First-principles data

| formula | symmetry | system | functional | result |
|---|---|---|---|---|
| orthorhombic Sc2ZrN3 | Immm | - | r²SCAN | least plasma energy over polarisations 5.47 eV; ratio of the second-greatest to the greatest of the three principal plasma energies 1; share of sunlight that a flat surface absorbs 41 %; transmittance of daylight through a film 10 nm thick 94 %; plasmonic quality −ε1/ε2 at 633 nm 1.20; reflectance at 633 nm 51 % |
| monoclinic Y4CI5 | C2/m | - | r²SCAN | least plasma energy over polarisations 0.46 eV; ratio of the second-greatest to the greatest of the three principal plasma energies 0.43; share of sunlight that a flat surface absorbs 73 %; transmittance of daylight through a film 10 nm thick 66 %; plasmonic quality −ε1/ε2 at 633 nm 0.00; reflectance at 633 nm 27 % |
| hexagonal HfTaPt6 | P6_3/mmc | wavelength: 555, thickness: 200 | PBEsol | least plasma energy over polarisations 2.05 eV; ratio of the second-greatest to the greatest of the three principal plasma energies 1; reflectance at 555 nm 52 %; plasmonic quality −ε1/ε2 at 555 nm 0.00; lightness L* 77.5; redness a* 1 |
| hexagonal Cs6Hg4Cd | P6_3mc | - | r2SCAN+rVV10 | least plasma energy over polarisations 1.15 eV; ratio of the second-greatest to the greatest of the three principal plasma energies 0.99; share of sunlight that a flat surface absorbs 53 %; transmittance of daylight through a film 10 nm thick 61 %; plasmonic quality −ε1/ε2 at 633 nm 0.14; reflectance at 633 nm 35 % |
| InNb3N4 | Pm-3m | wavelength: 633, thickness: 10 | PBEsol | least plasma energy over polarisations 7.34 eV; ratio of the second-greatest to the greatest of the three principal plasma energies 1; reflectance at 633 nm 88 %; plasmonic quality −ε1/ε2 at 633 nm 3.91; lightness L* 89; redness a* 0.00 |
| hexagonal YZnSn | P6_3/mmc | wavelength: 633, thickness: 10 | r2SCAN+rVV10 | least plasma energy over polarisations 1.69 eV; ratio of the second-greatest to the greatest of the three principal plasma energies 1; reflectance at 633 nm 58 %; plasmonic quality −ε1/ε2 at 633 nm 0.00; lightness L* 78; redness a* 4 |
| cubic ScHf3N4 | Pm-3m | - | r²SCAN | least plasma energy over polarisations 8.09 eV; ratio of the second-greatest to the greatest of the three principal plasma energies 1; share of sunlight that a flat surface absorbs 12 %; transmittance of daylight through a film 200 nm thick 0.00 %; plasmonic quality −ε1/ε2 at 555 nm 8.55; reflectance at 555 nm 93 % |
| tetragonal Ca4InO5 | I4/m | wavelength: 633, thickness: 10 | PBEsol | least plasma energy over polarisations 0.63 eV; ratio of the second-greatest to the greatest of the three principal plasma energies 0.17; width of the clear window above the lowest plasmon 1.66 eV; reflectance at 633 nm 11 %; plasmonic quality −ε1/ε2 at 633 nm 0.00; lightness L* 43 |
| monoclinic Ti4CO5 | C2/m | wavelength: 633, thickness: 10 | PBEsol | least plasma energy over polarisations 1.68 eV; ratio of the second-greatest to the greatest of the three principal plasma energies 0.86; reflectance at 633 nm 20 %; plasmonic quality −ε1/ε2 at 633 nm 0.00; lightness L* 52; redness a* 4 |
| monoclinic Ti5Mo3 | C2/m | wavelength: 555, thickness: 200 | r²SCAN | least plasma energy over polarisations 2.31 eV; ratio of the second-greatest to the greatest of the three principal plasma energies 0.56; reflectance at 555 nm 56 %; plasmonic quality −ε1/ε2 at 555 nm 0.00; lightness L* 79.5; redness a* 1 |
| tetragonal LiPdSn | P4/nmm | wavelength: 633, thickness: 10 | r2SCAN+rVV10 | least plasma energy over polarisations 3.27 eV; ratio of the second-greatest to the greatest of the three principal plasma energies 1; reflectance at 633 nm 71 %; plasmonic quality −ε1/ε2 at 633 nm 0.82; lightness L* 86; redness a* -2 |
| HoAu3Al7 | R-3c | wavelength: 633, thickness: 10 | PBEsol | least plasma energy over polarisations 2.36 eV; ratio of the second-greatest to the greatest of the three principal plasma energies 1; reflectance at 633 nm 61 %; plasmonic quality −ε1/ε2 at 633 nm 0.00; lightness L* 82; redness a* 0.00 |